First-principles data

α-silicon nitride, Fe dopant on a Si site, Wyckoff 6c, CN = 4 (N), d$_{avg}$ = 1.74 Å by hybrid DFT (HSE06) -> shortest Fe–N bond length, q = -2 1.93 Å, Fe dopant offset from the lattice site at q = -2 0.08 Å
GaAl7N8 (Cm), Fe on Ga's site, an ordered alloy by hybrid DFT (HSE06) -> shortest Fe–N bond length, q = +1 1.88 Å, Fe dopant offset from the lattice site at q = +1 0.02 Å, shortest Fe–N bond length, q = 0 1.95 Å, Fe dopant offset from the lattice site at q = 0 0.01 Å, shortest Fe–N bond length, q = -1 2.02 Å, Fe dopant offset from the lattice site at q = -1 0.01 Å
YAl$_{3}$N$_{4}$ (Cm), Fe dopant on an Y site, ordered phase of the alloy by DFT (r2SCAN) -> shortest Fe–N bond length, q = +2 1.80 Å, Fe dopant offset from the lattice site at q = +2 0.03 Å, shortest Fe–N bond length, q = +1 1.83 Å, Fe dopant offset from the lattice site at q = +1 0.03 Å, shortest Fe–N bond length, q = -1 1.99 Å, Fe dopant offset from the lattice site at q = -1 0.06 Å
gallium(III) nitride, Fe dopant on a Ga site by DD-RSH-CAM -> shortest Fe–N bond length, q = +1 1.94 Å, Fe dopant offset from the lattice site at q = +1 0.01 Å, shortest Fe–N bond length, q = 0 1.96 Å, Fe dopant offset from the lattice site at q = 0 0.01 Å, shortest Fe–N bond length, q = -1 2.04 Å, Fe dopant offset from the lattice site at q = -1 0.01 Å
ordered Sc$_{0.125}$Al$_{0.875}$N (Cm), Fe dopant on an Al site, alloy with ordered site occupancy, 2a crystallographic site with 4 adjacent nitrogen atoms, 1.91 Å away on average by DD-RSH-CAM -> shortest Fe–N bond length, q = -1 2.05 Å, Fe dopant offset from the lattice site at q = -1 0.04 Å
wurtzite AlN (P63mc), Fe on Al's site by hybrid DFT (HSE06) -> shortest Fe–N bond length, q = +1 1.88 Å, Fe dopant offset from the lattice site at q = +1 0.02 Å, shortest Fe–N bond length, q = -1 2.02 Å, Fe dopant offset from the lattice site at q = -1 0.01 Å